{"formula": "SrPtSb", "sg": "P-6m2, hexagonal", "case": "r2SCAN lattice parameters and atomic positions", "xc": "HSE06 + Boltzmann transport with a constant mean free path", "remark": "not checked against measurements; without dispersion, so weakly bound layers or chains may lie too far apart", "transverse orbital magnetoresistance Δρ/ρ at Bλ = 100 T nm (averaged over three axes) [%]": 0.13, "transverse orbital magnetoresistance Δρ/ρ at Bλ = 1000 T nm (averaged over three axes) [%]": 8.2, "longitudinal orbital MR (three-axis average, field × mean free path = 100 T nm) [%]": 0.031, "longitudinal orbital MR (three-axis average, field × mean free path = 1000 T nm) [%]": 1.9}